r2SCAN+U run on TaUO5 (P222_1) finished: energy of formation = -3.34 eV/atom
DFT (r2SCAN) run on In2Pd3Sb2 (P2_1/c) finished: electrons per atom (filled shells, Sb 5s) = 1.7, band centre from the Fermi level (filled shells, Sb 5s) = -9.37 eV, electrons per atom (filled shells, Sb 5p) = 3.2, band centre from the Fermi level (filled shells, Sb 5p) = -3.06 eV
r2SCAN+rVV10 run on ordered HgTe0.25Se0.5S0.25 (I-42m) finished: calculated band gap = 0.00 eV
DFT (r2SCAN) run on Zn4Au5Ca2 (Immm) finished: quadrupole coupling size (Zn) = 15.2 MHz, highest NQR line (Zn) = 4.53 MHz